Simulation summary

formula & case & theory & shortest bond from adsorbate N to surface Hf [Å] & shortest hydrogen bond (N-H···O, from the adsorbate's H to the acceptor) [Å] & largest change in N-H bond length on adsorption [Å] & largest change in C-N bond length on adsorption [Å] & largest change in C-H bond length on adsorption [Å] \\
\hline
MeNH2 adsorbed on hydroxylated monoclinic HfO2(-111), with 2.3 terminal OH and 2.3 bridging OH per nm² & adsorbed as the whole molecule, 0.76 per square nanometre & r2SCAN+rVV10 & 2.35 & 1.90 & 0.017 & 0.010 & -0.010 \\